First-principles data

r2SCAN+rVV10 with HSE06 band edges run on AuZn (110) contact to aluminum nitride (11-20) (remark: this method failed a lab check: a barrier's change between two metals on one substrate) finished: electron barrier = 3.13 eV, hole barrier = 2.52 eV